Computed values

| compound | symmetry | system | theory | remark | result |
|---|---|---|---|---|---|
| Mg3Ir2RhSi3 | P-62m | - | DFT-PBEsol | - | volume 14.6 Å³/atom |
| Lu₂CCl₂ | R-3m, no. 166 | - | N12-SX | - | theoretical band gap 1.41 eV |
| MgRhSi | P-62m, no. 189 | - | hybrid DFT (HSE06) | - | theoretical band gap 0.00 eV |
| Cs₂ZnMgI₂Br₄ | I4/mmm, no. 139 | - | DFT-PBEsol | without LO-TO splitting | top optical phonon 227 cm-1 |
| Zn₄S₃Te | R3m, no. 160 | -3% uniaxial strain along [0001] | hybrid DFT (HSE06) | without LO-TO splitting | top optical phonon 345 cm-1 |
| ZrNbSb | I4/mmm, no. 139 | - | DFT (LDA) | doubtful: it includes the strain energy of another functional's geometry | energy of formation -0.57 eV/atom |
| barium disilicide | P6/mmm, no. 191 | -1% uniaxial strain along [11-20] | DFT (LDA) | - | lowest optical phonon at the zone centre (negative if imaginary) -82.27 cm⁻¹ |
| Ti₃Mg₂ | R-3m, no. 166 | -2.4% biaxial strain in the (0001) plane | DFT-PBEsol | - | theoretical band gap 0.00 eV |
| Li₂GeMoN₄ | I-4, no. 82 | +2% biaxial strain in the (001) plane | PET-OMAD-S (machine-learned potential) | - | volume 12.0 Å³/atom |
| H₂AsPZrO₆ | P3, no. 143 | - | DFT (r2SCAN) | doubtful: it includes the strain energy of another functional's geometry | energy of mixing from H2P2ZrO6 and H2As2ZrO6 in the P-3 structure 3.305 meV/atom |
| Pt₂FePd₅ | I4/mmm, no. 139 | - | DFT (r2SCAN) | - | net moment 0.76 μB/atom |
| Cs₂TiIBr₄Cl | I4mm, no. 107 | - | r²SCAN+D3(BJ)-ATM | - | static permittivity 7.5 |